compound, space group, case, theory, remark, result
VCr₂Mn₃, P4/mmm, -, DFT (r2SCAN), -, density of states within about 0.2 eV of the Fermi energy 1.202 states/eV per atom
Cd₃Zn₅Se₈, Pmm2, "neutral Zn_Cd (site 2 of 3), 32-atom simulation cell", HSE03+SOC, -, computed largest energy gap near the Fermi level 1.623 eV; computed ε(lowest unoccupied) − ε(highest occupied) 1.623 eV
Nb3MoS7Se, R3m, -, hybrid DFT (HSE06), -, density of states within about 0.4 eV of the Fermi energy 0.474 states/eV per atom
Ca4Al6O13, I-43m, "Hg substituting for Al, 1 in 12", LAK, doubtful: it includes the strain energy of another functional's geometry, ΔE_sub 10.57 eV
CaY₂Pd, P4/mmm, "(110) facet, film thickness 10.0 Å", DFT-LDA, -, vacuum work function 3.13 eV
ScMo₅, Cmmm, "neutral Sc_Mo (next to 6 Mo and 2 Sc), 36-atom simulation cell", DFT (r2SCAN), -, average displacement of first-nearest-neighbor atoms away from the defect site 0.069 Å; maximum displacement of a host atom from its unrelaxed position 0.094 Å
L12 Pt3Ag, Pm-3m, "Ti substituting for Ag, 1 in 8", DFT (PBEsol), -, ΔE_sub -3.95 eV
Sc3RhIn3Sn2, P-62m, "(10-10) surface, 6.3 Å film", DFT (PBEsol), -, vacuum work function 3.98 eV
Sr2Pd, I4/mcm, "(100) surface, 14.9 Å film", hybrid DFT (HSE06), -, vacuum work function 2.37 eV
Hf2Co12P7, P-6, "neutral P vacancy (site 1 of 3), 42-atom cell, from the pure elements", hybrid DFT (HSE06), doubtful: it includes the strain energy of another functional's geometry, formation energy 0.78 eV
CsMnF4, P4/n, "Ni substituting for Mn, 1 in 4", hybrid DFT (HSE06), -, ΔE_sub 2.79 eV
copper germanide (Cu₃Ge), Pm3̄m, "(311) facet, film thickness 4.4 Å", hybrid DFT (HSE06), -, computed electronic band gap 0.00 eV
BaPb₃Mg₂F₁₂, Amm2, -, hybrid DFT (HSE06), -, computed electronic band gap 6.46 eV
Ca₂Pt₂Sn, Immm, "(100) facet, film thickness 8.9 Å", DFT (r2SCAN), -, vacuum work function 3.71 eV
SrNiGa₃, I4mm, "(100) facet, film thickness 10.7 Å", r²SCAN+rVV10, -, γ_surf 1.17 J m-2
Ag₄CdGe₂S₇, Cc, "Se_Ge (site 2 of 2), on 1 of 4 sublattice sites", DFT (r2SCAN), -, ΔE_sub 2.71 eV
Y2ScGa2, P4/mbm, "Gd substituting for Y, 1 in 12", DFT (r2SCAN), -, density of states within about 0.4 eV of the Fermi energy 0.864 states/eV per atom; spin polarization near the Fermi level -2.00 %; total spin magnetic moment of the cell 7.332 Bohr magnetons; maximum atom-resolved spin moment 7.301 Bohr magnetons
MgSc₄PdCu₂, R3̄m, -, DFT (r2SCAN), -, atomic volume 18.6 Å3/atom
ScFeGe, I4/mmm, -, DFT (PBEsol), -, unit-cell parameter a 3.877 Å; cell length c 12.49 Å; density ρ 6.138 g/cm^3; mean distance to the closest neighbouring atom 2.506 Å; shortest nearest-neighbor distance 2.426 Å
Y2Cu2O5, C2/m, "(100) surface, 17.2 Å film", DFT (r2SCAN), -, mean distance to the closest neighbouring atom 1.974 Å; vertical distance between the film's topmost and bottommost nuclei 15.64 Å; shortest nearest-neighbor distance 1.864 Å
BiAlO₃, -, "film with its surfaces parallel to the (100) planes, ~8 Å thick, indexed on the ordered crystal's axes, outermost Bi replaced by Sc", HSEsol, -, computed electronic band gap 3.75 eV
Au3InGaSb, P21/m, "(001) surface, 8.1 Å film", rev-vdW-DF2, doubtful: it includes the strain energy of another functional's geometry, γ_surf 0.73 J m-2
NbTi₅C₆, C2/m, -, DFT (r2SCAN), -, density of states within about 0.4 eV of the Fermi energy 0.199 states/eV per atom
CaMnFeGe2, I-4m2, "(100) surface, 5.8 Å film", HSE12s, doubtful, vacuum work function 3.68 eV